Simulation summary

[optB88-vdW//rev-vdW-DF2] SiBr2I2 on Si-terminated hexagonal MoSi2(10-11) (remark: the same calculation in rev-vdW-DF2 missed its lab check on binding energies): harmonic free energy of adsorption at 10 Pa (200 °C) = 0.57 eV, harmonic free energy of adsorption at 10 Pa (300 °C) = 0.85 eV, harmonic free energy of adsorption at 10 Pa (400 °C) = 1.12 eV
[rev-vdW-DF2] cyclic adsorbate cyclo[CH2CH2CH2CHCH] on a Ru(0001) slab (remark: this method missed its lab check on binding energies): harmonic free energy of adsorption at 10 Pa (200 °C) = -0.25 eV, harmonic free energy of adsorption at 10 Pa (300 °C) = 0.03 eV, harmonic free energy of adsorption at 10 Pa (400 °C) = 0.30 eV
[optB88-vdW//rev-vdW-DF2] CH2CHCCH adsorbed on the Mo (321) facet (remark: the same calculation in rev-vdW-DF2 missed its lab check on binding energies): harmonic free energy of adsorption at 10 Pa (200 °C) = -3.32 eV, harmonic free energy of adsorption at 10 Pa (300 °C) = -3.01 eV, harmonic free energy of adsorption at 10 Pa (400 °C) = -2.71 eV
[rev-vdW-DF2] (CH3)3CNH2 adsorbed on the Ir (111) facet (remark: this method missed its lab check on binding energies): harmonic free energy of adsorption at 10 Pa (200 °C) = -0.22 eV, harmonic free energy of adsorption at 10 Pa (300 °C) = 0.05 eV, harmonic free energy of adsorption at 10 Pa (400 °C) = 0.32 eV
[optB88-vdW//rev-vdW-DF2] Co(CO)3(NO) on the mixed cobalt/silicon-terminated CoSi (100) surface (remark: the same calculation in rev-vdW-DF2 missed its lab check on binding energies; a pose with a barely broken bond is lower; some starts fell apart, so it may be short-lived): harmonic free energy of adsorption at 10 Pa (200 °C) = -0.46 eV, harmonic free energy of adsorption at 10 Pa (300 °C) = -0.16 eV, harmonic free energy of adsorption at 10 Pa (400 °C) = 0.14 eV
[r²SCAN+rVV10//rev-vdW-DF2] NHNH adsorbed on the Rh (211) facet (remark: the same calculation in rev-vdW-DF2 missed its lab check on binding energies; the slab's lower magnetic state isn't used): harmonic free energy of adsorption at 10 Pa (200 °C) = -1.66 eV, harmonic free energy of adsorption at 10 Pa (300 °C) = -1.38 eV, harmonic free energy of adsorption at 10 Pa (400 °C) = -1.11 eV
[optB88-vdW//rev-vdW-DF2] cyclo[CH(SiH3)CHCHCHCH] adsorbed on Si-terminated C54-TiSi2(111) (remark: the same calculation in rev-vdW-DF2 missed its lab check on binding energies; some starts fell apart, so it may be short-lived): harmonic free energy of adsorption at 10 Pa (200 °C) = 0.62 eV, harmonic free energy of adsorption at 10 Pa (300 °C) = 0.87 eV, harmonic free energy of adsorption at 10 Pa (400 °C) = 1.13 eV
[r²SCAN+rVV10//rev-vdW-DF2] NiCp(NO) adsorbed on Ni/Si-terminated NiSi(010) (axes b < a < c) (remark: the same calculation in rev-vdW-DF2 missed its lab check on binding energies): harmonic free energy of adsorption at 10 Pa (200 °C) = -2.00 eV, harmonic free energy of adsorption at 10 Pa (300 °C) = -1.73 eV, harmonic free energy of adsorption at 10 Pa (400 °C) = -1.46 eV
[r²SCAN+rVV10//rev-vdW-DF2] NO adsorbed on N-terminated ε-TaN(10-11) (remark: the same calculation in rev-vdW-DF2 missed its lab check on binding energies): harmonic free energy of adsorption at 10 Pa (200 °C) = -3.38 eV, harmonic free energy of adsorption at 10 Pa (300 °C) = -3.12 eV, harmonic free energy of adsorption at 10 Pa (400 °C) = -2.86 eV
[r²SCAN+rVV10//rev-vdW-DF2] N(CH3)3 on the mixed aluminum/nickel-terminated NiAl (110) surface (remark: the same calculation in rev-vdW-DF2 missed its lab check on binding energies): harmonic free energy of adsorption at 10 Pa (200 °C) = 0.18 eV, harmonic free energy of adsorption at 10 Pa (300 °C) = 0.43 eV, harmonic free energy of adsorption at 10 Pa (400 °C) = 0.68 eV